Calculated properties

Si28B6P4O75 glass (a borophosphosilicate with Si, B and P in the atomic proportions 14:3:2), reaction P=O + HCl → P(Cl)-OH of one molecule with one P=O bond, at one 1.45 Å bond picked as typical, with the attacked P bonded to O at 1.45, O at 1.56, O at 1.56 and O at 1.58 Å, and the double bond's O to 1 P, at the transition state by r2SCAN+rVV10 (remark: the glass is a bond-switching model) -> distance from the attacked P to the double bond's O 1.56 Å, distance of the molecule's chlorine atom from the attacked phosphorus atom 2.30 Å, distance between the Cl of the molecule and the transferred H 3.23 Å, O–H distance for the double-bonded O and the transferred H 0.99 Å